We ran r2SCAN+D3 on amorphous Ge25Ga14S49.4Se11.6 (remark: a learned potential made the glass) and found that its formation energy per atom is -0.400 eV atom⁻¹. When melt-quenched amorphous Se$_{0.41}$As$_{0.39}$Sb$_{0.2}$ is calculated with r2SCAN+D3 (remark: a learned potential made the glass), the formation energy per atom is -0.0274 eV atom⁻¹. We ran r2SCAN+D3 on melt-quenched amorphous S$_{0.62}$Ge$_{0.3}$Ga$_{0.08}$ (remark: a learned potential made the glass) and found that its formation energy per atom is -0.352 eV atom⁻¹. We ran DFT (r2SCAN) on melt-quenched amorphous silicon strontium oxynitride (Si$_{0.51}$Sr$_{0.49}$O$_{1.155}$N$_{0.237}$) (remark: a learned potential made the glass) and found that its formation energy per atom is -2.797 eV atom⁻¹. We ran DFT (r2SCAN) on melt-quenched amorphous Al$_{0.5}$Si$_{0.26}$La$_{0.24}$O$_{1.63}$ (remark: a learned potential made the glass) and found that its formation energy per atom is -3.243 eV atom⁻¹. When amorphous Al69Si25Ta6 oxide is calculated with DFT (r2SCAN) (remark: a learned potential made the glass), the formation energy per atom is -3.045 eV atom⁻¹. We ran DFT (r2SCAN) on melt-quenched amorphous Si$_{0.52}$La$_{0.48}$O$_{1.76}$ (remark: a learned potential made the glass) and found that its formation energy per atom is -3.348 eV atom⁻¹. When melt-quenched amorphous Si$_{0.55}$Al$_{0.28}$La$_{0.17}$O$_{1.78}$ is calculated with DFT (r2SCAN) (remark: a learned potential made the glass), the formation energy per atom is -3.113 eV atom⁻¹. We ran DFT (r2SCAN) on amorphous Si50Ta42Al8 oxide (remark: a learned potential made the glass) and found that its formation energy per atom is -2.946 eV atom⁻¹. We ran DFT (r2SCAN) on melt-quenched amorphous aluminum silicon lanthanum oxynitride (Al$_{0.5}$Si$_{0.35}$La$_{0.15}$O$_{1.198}$N$_{0.318}$) (remark: a learned potential made the glass) and found that its formation energy per atom is -2.72 eV atom⁻¹.